Simulation summary

| formula | space group | system | method | remark | result |
|---|---|---|---|---|---|
| Hf4Zr3Al | P-6m2, hexagonal | - | DFT (PBEsol) | - | mean atomic volume 21.1 Å3/atom |
| HfVO4 | Pmn2_1, orthorhombic | neutral hafnium-on-vanadium antisite, calculated in a cell of 24 atoms | mBJ | - | total spin moment per cell 3 μB; largest local magnetic moment (spin contribution) 0.911 μB |
| Sr2TiNbO6 | Fm-3m | neutral Sr vacancy, 30-atom cell | DFT (PBE) | - | N(E) within ~0.4 eV of EF 0.131 states/eV per atom |
| rock salt sodium hydride | - | aluminum-on-sodium substitution, 1 of 16 replaced | optB88-vdW | doubtful: it includes the strain energy of another functional's geometry | energy of substitution 2.26 eV |